We ran SevenNet-0 (machine-learned potential) on W3ReFe8 (P3m1) and found that its bulk modulus is 259 GPa.
We ran PET-OMAD-S+D3(BJ) (machine-learned potential) on LiBr (F-43m) and found that its bulk modulus is 23 GPa. Experimentally, LiBr (rocksalt, Fm-3m) has a bulk modulus of 23.8 GPa (293 K).
When Rh2MnSi (Fm-3m) is calculated with DFT-PBEsol, the bulk modulus is 238 GPa.
When cubic Ca3GeSe4 (Pm-3m) is calculated with PET-MAD-S 1.6 (machine-learned potential), the bulk modulus is 52 GPa.